Crystal	Space group	Functional	Result
RhPdAs	P4/nmm	r2SCAN	density 10.12 g/cm³; energy above competing phases -32 meV/atom; cohesive energy 4.63 eV/atom; states at Fermi level 0.14 per eV per atom
Ni11Ir	No. 189	r2SCAN	energy of formation 0.04 eV per atom
La2NbO4	No. 119	r2SCAN	energy of formation -3.18 eV per atom
CoTa2S6	C2/m	r2SCAN+rVV10	net moment 0.00 μB per atom
TiAg2	P-3m1	PBEsol+DMFT at 600 K with a fixed double counting	magnetic ions' share of the states at the poorer edge of the gap by DMFT, taken as 0 if there is no gap or a wide band sets it 0.00 %
LuCo	No. 221	r2SCAN	net moment 0.00 μB per atom
LiYVO4	No. 62	r2SCAN+U	energy of formation -2.97 eV per atom
Mg6Bi3As	No. 164	HSE06	theoretical least direct gap 0.54 eV